Calculated properties

When a surface Si atom (bonded to O and 2 C, and to O of the adsorbate; 1.2 Å below the adsorbate-free surface's top heavy atom) beside reacted O2 (turned into CH3O2 (with CH3 from the slab, on Si)) on α-cristobalite SiO2 (101) with a trimethylsiloxy grafting density of 2.4 nm⁻² and a surface OH density of 2.4 nm⁻² (at a coverage of 0.61/nm²) is calculated with r²SCAN on r²SCAN+rVV10 geometries (remark: one of several forms of this termination; other products may be lower), the ground-state partial charge on Si from Bader analysis is 3.00 e and the net Bader charge of the core-ionized silicon atom, core-hole charge included is 2.52 e.
We ran r²SCAN on r²SCAN+rVV10 geometries on a surface Si atom (bonded to 3 Si, and to N of the adsorbate; 0.3 Å below the adsorbate-free surface's top heavy atom) beside intact adsorbed NMe3 on clean Si(100)-p(2×2) with buckled dimers (at a coverage of 0.85/nm²) and found that its ground-state partial charge on Si from Bader analysis is 0.24 e and its net Bader charge of the core-ionized silicon atom, core-hole charge included is -0.57 e.